compound  space group  theory  result
NbTeBr$_{3}$  P$\bar{1}$, triclinic  r²SCAN+rVV10  mass per unit volume 4.90 g cm⁻³; formation energy ΔE$_{cp}$ relative to the most competing phases 61 meV per atom; cohesive energy per atom 3.59 eV atom⁻¹
FeScF6  R-3  r²SCAN+U  mass per unit volume 3.19 g cm⁻³; formation energy ΔE$_{cp}$ relative to the most competing phases 8 meV per atom
NaCo2As2  I4/mmm  r2SCAN  mass per unit volume 5.68 g cm⁻³; cohesive energy per atom 3.56 eV atom⁻¹; DOS at E$_{F}$ 0.39 per eV per atom
Rb$_{2}$Cr$_{3}$O$_{6}$  P$\bar{3}$1m, trigonal  r²SCAN+U  mass per unit volume 4.67 g cm⁻³; formation energy ΔE$_{cp}$ relative to the most competing phases 81 meV per atom; DOS at E$_{F}$ 0.20 per eV per atom
Na$_{4}$Al$_{3}$Si$_{3}$O$_{12}$(O$_{2}$)  C2, monoclinic  PBEsol  mass per unit volume 2.32 g cm⁻³
Li$_{6}$Zn$_{5}$O$_{8}$  Pmm2, orthorhombic  r2SCAN  mass per unit volume 4.29 g cm⁻³; formation energy ΔE$_{cp}$ relative to the most competing phases 25 meV per atom; cohesive energy per atom 3.87 eV atom⁻¹
Ba$_{2}$MgIrO$_{6}$  Fm$\bar{3}$m, cubic  r2SCAN  mass per unit volume 7.38 g cm⁻³; formation energy ΔE$_{cp}$ relative to the most competing phases -65 meV per atom; cohesive energy per atom 5.31 eV atom⁻¹
KGdRu$_{4}$Ge$_{4}$  P4/mmm, tetragonal  PBE  mass per unit volume 7.47 g cm⁻³; formation energy ΔE$_{cp}$ relative to the most competing phases 56 meV per atom; cohesive energy per atom 5.02 eV atom⁻¹; DOS at E$_{F}$ 0.68 per eV per atom